Calculated properties

[HISS] SnSrS2 (P2_1/m), (110)-oriented surface, film thickness 8.8 Å: electron affinity (EA) = 2.51 eV
[r²SCAN-L] WSTe, neutral Te on the W site (Te_W) (12-fold site) in a sheet, 36-atom host supercell: electron affinity (EA) = 4.48 eV
[HSEsol] KClF2 (R-3m), (11-20)-oriented surface, film thickness 13.0 Å: electron affinity (EA) = 2.36 eV
[DFT (r2SCAN)] SnHf2S5Se, vanadium incorporated on the Hf sublattice (next to 6 S) in a sheet, site fraction 1/6: electron affinity (EA) = 6.10 eV
[HISS] GaGeSe (R-3m), sheet, 1 layer: electron affinity (EA) = 3.91 eV
[rVV10] HfSn2SiO6 (R3), 2D slab, 4 layers thick (remark: doubtful): electron affinity (EA) = 2.62 eV
[DFT (r2SCAN)] AlCrF6 (R-3), (11-20)-oriented surface, film thickness 9.9 Å: electron affinity (EA) = 6.22 eV
[DFT (r2SCAN)] MnFrBr3 (P6_3/mmc), (10-10)-oriented surface, film thickness 13.2 Å (remark: not the ground state): electron affinity (EA) = 2.61 eV
[revTPSS] BiBaLi (P6_3/mmc), (11-20)-oriented surface, film thickness 7.5 Å: electron affinity (EA) = 3.15 eV
[DFT (r2SCAN)] SrBa2Ge6 (Immm), (100)-oriented surface, film thickness 4.7 Å: electron affinity (EA) = 2.11 eV
[hybrid DFT (HSE06)] GaCd2AgSe4 (I-42m), (100)-oriented surface, film thickness 6.0 Å: electron affinity (EA) = 4.24 eV
[HISS+SOC] AuCuCs2Br6 (I4/mmm), (100)-oriented surface, film thickness 3.8 Å: electron affinity (EA) = 4.66 eV